PBEsol predicts that rhombohedral AlVC2 (#166) has an average DOS within approximately ±0.2 eV of the Fermi level of 0.254 states/eV per atom, an average Fermi velocity of 5.276 10⁵ m/s, a Hill-averaged shear modulus G_H of 153.0 GPa, an E_VRH of 383.6 GPa, a single-crystal elastic constant C11 of 492.3 GPa and a single-crystal elastic constant C12 of 132.6 GPa.
r2SCAN+SOC predicts that Ti2PtAl (P3m1) has a cell volume per atom of 16.0 A^3/atom.
PBEsol gives TiTaVC2 (R3m) a cell volume per atom of 11.3 A^3/atom.
PET-OMAD-S (machine-learned potential) gives trigonal B2AlP2Sb (#156) a B_0 of 105 GPa.